Calculated properties

formula & symmetry & case & method & remark & result & measured \\
\hline
Mo2AsP & Pmc21 & - & PET-OMat-S (machine-learned potential) & - & bulk modulus 174 GPa & - \\
In2GaAsSb2 & Pmn21 & Sn substituting for As, 1 in 4 & LAK & doubtful: it includes the strain energy of another functional's geometry & substitution energy 1.34 eV & - \\
GeO$_6$Si$_2$ & C2 & neutral Ge-on-Si antisite defect, 36 atoms per supercell, pure elements as reference & DFT-PBEsol & - & formation energy 3.57 eV & - \\
ordered AlP$_{0.8}$As$_{0.2}$ & R3m & (11$\bar{2}$0)-oriented surface, d$_{slab}$ = 5.9 Å & DFT-PBE & - & electron affinity 5.11 eV & - \\
Si$_2$TaTi & P$\bar{6}$m2 & - & SCAN & - & density of states within about 0.4 eV of the Fermi level 0.423 states/eV per atom & - \\
Ge$_4$Se$_2$SnTe$_3$ & Cm & (010)-oriented surface, d$_{slab}$ = 4.1 Å & HSE06@PBE & - & ionization energy 4.77 eV & - \\
In$_5$N$_2$P$_3$ & R3m & (11$\bar{2}$0)-oriented surface, d$_{slab}$ = 5.8 Å & DFT-r2SCAN & - & surface energy 0.69 J/m² & - \\
AlGaNP & R3m & (11$\bar{2}$0)-oriented surface, d$_{slab}$ = 3.5 Å & PBE+D3(BJ) & - & computed smallest direct gap 2.740 eV & - \\
MoSSe & P$\bar{6}$m2 & neutral S-on-Se antisite defect, 24 atoms per supercell, pure elements as reference & SevenNet-l3i5+D3(BJ) (machine-learned potential) & - & formation energy -0.46 eV & - \\
tungstenite (tungsten disulphide) & P6$_3$/mmc & neutral S vacancy, +2.4% biaxial strain in the (0001) plane, 24-atom supercell & PBE+D3(BJ) & - & computed widest gap near the Fermi level 0.202 eV; computed gap between filled and empty levels 0.202 eV & undoped WS2 (P63/mmc): band gap 1.35 eV (indirect, bulk) \\
In4TeS3 & - & sheet & HSE06@PBE & doubtful & electron affinity 3.45 eV & - \\
lautite (CuAsS) & Pnma & (010) surface, 3.8 Å film & DFT-PBE & - & ionization energy 5.04 eV & - \\